When LaIrC2 in Cc, No. 9 is calculated with r2SCAN, the E_form is -0.4 eV per atom.

When Na3Nd(BO3)2 in P21/c is calculated with r2SCAN, the E_form is -2.7 eV per atom.

We ran r2SCAN on Ni14CuGa in Amm2, No. 38 and found that its E_form is 0.0 eV per atom.

When Mg2Cu2In in C2/m, No. 12 is calculated with r2SCAN, the E_form is -0.1 eV per atom.

We ran r2SCAN+rVV10 on Th4GeTe4 in C2/m, No. 12 and found that its E_form is -1.3 eV per atom.

When Sr8La3Ru3O21 in P1, No. 1 is calculated with r2SCAN, the E_form is -2.6 eV per atom.

When HgSnBi2 in Pmmn, No. 59 is calculated with r2SCAN+rVV10, the E_form is 0.1 eV per atom.

We ran r2SCAN on Ba5ZnAl5 in P-6m2, No. 187 and found that its E_form is -0.3 eV per atom.

We ran r2SCAN on CaAg5In2 in Immm, No. 71 and found that its E_form is -0.1 eV per atom.

When Cs2ZrBr2F4 in I4/mmm, No. 139 is calculated with r2SCAN+rVV10, the E_form is -3.1 eV per atom.

We ran r2SCAN on CsRbAlF6 in P3m1, No. 156 and found that its E_form is -3.1 eV per atom.

When Zr4CoCu in P4/mmm, No. 123 is calculated with r2SCAN, the E_form is -0.2 eV per atom.

We ran r2SCAN on Sr4CaGe3 in I4/mcm, No. 140 and found that its E_form is -0.7 eV per atom.

We ran r2SCAN on FeIrAl2 in P4/mmm and found that its E_form is -0.6 eV per atom.

When Sr3PdPt6B2 in R-3m is calculated with r2SCAN, the E_form is -0.8 eV per atom.

We ran r2SCAN on Sr3Mg3Al8 in Immm, No. 71 and found that its E_form is -0.2 eV per atom.

When ZnBeTe2 in Cm is calculated with r2SCAN+rVV10, the E_form is -0.5 eV per atom.

We ran r2SCAN+U on CsFeCr2O8 in C2/m, No. 12 and found that its E_form is -1.8 eV per atom.

When NbRh4Zn3 in P4/mmm, No. 123 is calculated with r2SCAN, the E_form is -0.6 eV per atom.

When Hf5ZnIn3 in P63/mcm, No. 193 is calculated with r2SCAN, the E_form is -0.2 eV per atom.

When La2Cu2Al in C2/c, No. 15 is calculated with r2SCAN, the E_form is -0.3 eV per atom.

When CaMg5Ni2 in Immm, No. 71 is calculated with r2SCAN, the E_form is 0.0 eV per atom.

When SrCdMn2Cl8 in P2/m is calculated with r2SCAN+U+rVV10, the E_form is -1.8 eV per atom.

When BaCuSi2As3 in Pnma, No. 62 is calculated with r2SCAN, the E_form is -0.5 eV per atom.